First-principles data

Cu in Fm-3m, adsorbed atomic H on the (100) surface, unreconstructed vicinal (9 -1 1) surface, steps along [011], terrace width 11.4 Å, one H per 7.6 Å of step length, H at a step site, bound to 1 step-edge and 2 step-foot Cu atoms / PBEsol (remark: not checked against measurements) / E − E(most stable terrace site): 0.10 eV
Ru in P63/mmc, adsorbed atomic H on the (0001) surface, unreconstructed, with the B step (close-packed, with a triangular microfacet), on the vicinal (01-19) surface with terraces 10.5 Å wide on average, between A and B steps in turn, one H per 8.1 Å of step, with H at the step, in an fcc hollow, bonded to 2 Ru of the step's edge and 1 Ru of the terrace / RPBE on rescaled PBEsol geometries (remark: not checked against measurements) / E − E(most stable terrace site): -0.04 eV